crystal & symmetry & case & theory & remark & result \\
\hline
gas-phase ion-pair formation e⁻ + Co(allyl)(CO)3 → Co(CO)3⁺ + allyl⁻ + e⁻ & - & - & r²SCAN-D4//ωB97X-D3(BJ) & not checked against measurements; the double hybrid and the other functionals disagree & thermodynamic threshold energy at 0 K 9.87 eV \\
the gas-phase reaction AlHCl2 → AlCl2 + H & - & - & PBE0-D3(BJ) & - & Al-L bond length in the reactant (L = leaving ligand, bound through H) 1.561 Å; total Wiberg-Mayer bond index to the leaving ligand 0.88; relaxed bond stiffness (inverse compliance) of the bond being cleaved 231 N/m; q$_{Bader}$(leaving ligand) in the reactant -0.69 e; D$_{e}$ to unrelaxed fragments 344 kJ mol⁻¹ \\
GaF$_{3}$(01$\bar{1}$2) surface at a six-coordinate site & - & reaction GaCl2* + F* → Ga vacancy + GaFCl2(g) at a top Ga atom (originally bonded to 6 F), 2.01 nm² slab cell & ωB97M-V//r²SCAN+rVV10 & not checked against measurements; a state may be metastable & desorption energy of the volatile etch product 3.64 eV \\
amorphous In-Ga-Zn oxide (In:Ga:Zn = 4:1:1) & - & O atom (neighbours In at 2.03 Å (which has 5 O), In at 2.09 Å (5 O), In at 2.19 Å (6 O); 2.68 Å from the defect) at an O vacancy (charge +2; the missing O was bonded to 3 In and 1 Ga; nearest metals Ga at 2.1 Å, In at 2.5 Å, In at 2.5 Å, In at 2.6 Å and Zn at 2.8 Å) & HSE06 ΔSCF on r²SCAN geometries & not checked against measurements; a learned potential made the glass; without the cell's charged background, about 0.2 eV higher per unit of positive charge & O 1s chemical shift in binding energy, referenced to the average of all O sites in the defect-free film -0.12 eV \\
a-InGaZnO$_{4}$ (low density, 5.24 g/cc) & - & In atom (bonded to 6 O; 3.85 Å from the defect) at an O vacancy holding one H (charge -1; as H on metal; the missing O was bonded to 2 In, 1 Ga and 1 Zn; nearest metals Zn at 1.8 Å, Ga at 1.9 Å, In at 2.0 Å, In at 2.6 Å and In at 3.8 Å) & LAK on r²SCAN geometries & such values missed their lab check, which had only other elements; a learned potential made the glass; it may ionize in a larger cell; metals trap two of the electrons, and in HSE06 such forms are almost never as stable as charge +1 & C_Q(¹¹⁵In) -172 MHz \\
Ge(100)-(2×1), with one H on each dimer atom & - & reaction Ge-H* + Hf(NEtMe)4 → Ge-Hf(NEtMe)3* + HNEtMe (ligand exchange on a hydrogen-ended surface), 1.28 nm² cell & HSE06-D3(BJ)//r²SCAN+rVV10 & not checked against measurements & binding energy before reaction (negative if bound) -1.04 eV; energy change on going from the separated reactants to the separated products -0.85 eV; energy of reaction from isolated reactants to adsorbed products, before any product desorbs -1.20 eV; energy required to desorb the gaseous product 0.35 eV \\
2H-MoS2 (P63/mmc) with As on 2.08% of the S sites (7.7×10²⁰ cm⁻³) & - & bulk layered crystal, periodic array of neutral dopants, at the undoped r2SCAN+rVV10 lattice, no spin-orbit coupling & TASK on r²SCAN+rVV10 geometries & not checked against measurements & hole Fermi energy E$_{v}$ − E$_{F}$ of the undoped host at equal hole density in the rigid-band approximation 0.400 eV; g(E$_{F}$) of the undoped host in the rigid-band model at equal hole concentration 3.2e+21 per eV per cm³ \\
gaseous Ga(allyl)3 & - & name: tris(allyl)gallium & PBE0-D3(BJ)//ωB97X-D3(BJ) & not checked against measurements & VIE 7.86 eV; adiabatic IP 7.29 eV; EA_ad 0.58 eV; first VDE of the corresponding monoanion 1.40 eV \\
aqueous cleavage of the Si-Si bond of Si(SiH3)(CH3)(OH)-SiH3 (a cluster model of silicon with carbon) by OH⁻ & - & 3 extra explicit H2O, [etchant] = 1 M, associative pathway & DLPNO-CCSD(T)/CBS//B3LYP-D4 plus ωB97M-V/SMD solvation & this method missed its lab check; B3LYP-D4 and ωB97M-V disagree, so the saddle may be misplaced & activation free energy at 25 °C (largest rise from the reactants or any earlier minimum) 61.1 kJ mol⁻¹; decadic logarithm of the Eyring–Polanyi rate per bond in s⁻¹ at 25 °C with etchant at 1 mol dm⁻³ 2.1 \\
polar orthorhombic (Pca21) ZrO2 with Ce on 6.25% of the cation sites & - & (001) film at +1% biaxial strain, one quasi-random Zr30Ce2O64 cell, uniform polarization reversal with oxygen crossing the cation planes, through Pbcm & r²SCAN & not checked against measurements & polarization reversal barrier 150.7 meV per formula unit; end-point energy difference of the switching path (final minus initial) at fixed dopant arrangement -0.1 meV per formula unit; spontaneous polarisation along c, taken as half the switched charge 71.5 μC cm⁻² \\
gaseous Si(SiH3)F⁻ & - & doublet, anion of: fluoro(silyl)silicon & ωB97X-D3(BJ) & - & Si–Si distance 2.379 Å; distance between the central Si atom and a coordinating F atom 1.700 Å; F-Si-Si angle (at the central atom) 97 degrees \\
a-Si$_{3}$N$_{4}$ with 4.3 NH$_{2}$/nm² and 4.3 NH/nm² & - & reaction ZrCl4 → ZrCl3* + Cl*, 10 Pa gas pressure, 1.16 nm² cell & transition-state theory on ωB97M-V//r²SCAN+rVV10 & r2SCAN+rVV10 missed its lab check on sticking probabilities; its edge-sharing tetrahedra may be unusually reactive; one patch of a glass that a learned potential made; the slab has a lower form; with estimated vibrations & common logarithm of the forward reaction rate coefficient (per second, from the adsorbed state) at 250 °C -0.8 \\
CuBe & Pm$\bar{3}$m, #221 & grain-boundary-free, perfectly rough surfaces (p = 0), orientationally averaged & r²SCAN + a Boltzmann size-effect model & not checked against measurements; its bulk resistivity comes from a calculation that missed its lab check & line resistivity at 295 K (5 nm CD, aspect ratio 1) 16.4 μΩ cm; line resistivity at 295 K (10 nm CD, aspect ratio 1) 10.1 μΩ cm; line resistivity at 295 K (20 nm CD, aspect ratio 1) 6.85 μΩ cm; line resistivity at 295 K (50 nm CD, aspect ratio 1) 4.96 μΩ cm \\
rutile-type TiO$_{2}$(110) slab with 2.6 HBr per nm² adsorbed on its originally bare surface & - & 1.15 nm² slab cell & r²SCAN+rVV10 & sensitive to the slab's thickness & q_O from Bader analysis before modification, averaged over surface O that will bond to 1 added H -1.04 e; q_O from Bader analysis, averaged over surface O with 1 bonded added H, after modification -1.23 e; average backbond length to Ti before the modification for surface O bound to 1 of the added H (intact backbonds only) 1.818 Å; final mean length of surviving O–Ti back bonds at surface O coordinated by 1 added H 1.998 Å \\
zinc-blende Si$_{0.5}$Ge$_{0.5}$ & - & B$_\text{Ge}$–V$_\text{Si}$ complex, chemically ordered alloy, most stable configuration at every charge state & DD-r²SCAN & not checked against measurements & P$_{min}$ (q = 0), lowest principal value of the elastic dipole tensor P$_{ij}$ (P > 0 for expansion) -21.6 eV; intermediate eigenvalue of the elastic dipole tensor in charge state 0 (positive for lattice expansion) -10.2 eV; highest principal component of the elastic dipole tensor, P$_{max}$ (charge state 0, positive for expansion of the host) -4.0 eV \\
4H-SiC(0001) with a full monolayer of hydrogen atop the surface silicon atoms & - & O atom (in HO2; bonded to H and O) of reacted O3 (split into OH (with H from the slab, on Si) and HO2 (with H from the slab, on Si)), coverage 1.02 × 10¹⁴ cm⁻² & r²SCAN+rVV10 & other products may be lower & bond length d(O-H) 0.97 Å; d_O-O 1.46 Å; z coordinate relative to the highest non-hydrogen atom of the slab without adsorbate 2.3 Å \\
Ni & Fm$\bar{3}$m, #225 & pure shear stress on the (001) plane in the [100] direction & RPBE & the same calculation in PBEsol missed its lab check & τ$_{ideal}$ (true shear stress, first peak) 9.73 GPa \\
hcp Ru (31$\bar{4}$2) twin boundary & - & - & LAK + Landauer transport & the same calculation in r2SCAN missed its lab check & resistance–area product (RA) 0.847 fΩ m²; 1 − T̄ (T̄ = mean electron transmission probability) 56.7 %; conductance per area from the Landauer formula 0.6700 ×10¹⁵ S/m² \\
abstraction reaction AlCl3 + CH3 → AlCl2 + CH3Cl in the gas phase & - & - & r²SCAN-D4//ωB97X-D3(BJ) & the same calculation in ωB97M-V missed its lab check on activation energies; the saddle lies below the separated products & 298 K activation enthalpy for the doublet channel measured from the separated-reactant asymptote 101.1 kJ mol⁻¹ \\
gas-phase dissociation SiF2(NHMe)⁺ → SiF2 + NHMe⁺ (rearranged) & - & - & ωB97M-V//ωB97X-D3(BJ) & not checked against measurements & D(0 K) 0.86 eV \\
amorphous SiO2 with 4.1 OH per nm² & - & band of the O-H stretch of OH bonded to Si (one mode per cell) at the reacting site before the step O-H* + O-MoCl4* → (O)2MoCl3* + HCl (earlier: MoCl5 binds at O-H and loses Cl as HCl), 1.5 nm² cell & GGA-PBEsol & such values missed their lab check in r2SCAN+rVV10; one small patch, and a learned potential made the glass & ν̃_harm 3705 cm-1 \\
amorphous mixed oxide of indium, gallium and zinc in the atomic proportions 2:3:1 & - & O atom (bonded to 1 In and 2 Ga; 2.67 Å from the defect) at an O vacancy holding one H (charge +1; as H on metal; the missing O was bonded to 1 In and 2 Ga; nearest metals Ga at 1.7 Å, In at 2.0 Å, Ga at 2.8 Å, Ga at 2.9 Å and Ga at 3.3 Å) & r²SCAN & such values missed their lab check; a learned potential made the glass; the sign means little, as η is near 1 & ¹⁷O quadrupole coupling constant (C_Q) 4.44 MHz; asymmetry parameter η of the electric field gradient tensor 0.91 \\
polar orthorhombic (Pca21) HfO2 with Ce on 6.25% of the cation sites & - & (111) film at +2% biaxial strain, one quasi-random Hf30Ce2O64 cell, single domain, axis 1 the long one and 3 along the polarization as counted from fluorite & DFT-LDA & not checked against measurements & effective piezoelectric coefficient d$_{33}$,f of a clamped film along the film normal -0.89 pm/V \\
boron-doped wurtzite GaN (6.25% of cation sites) & - & zero stress, one Ga$_{45}$B$_{3}$N$_{48}$ special quasirandom structure (SQS) & HSE06 on r²SCAN+rVV10 geometries & this method missed its lab check & calculated electronic band gap (counting any defect levels) 3.43 eV \\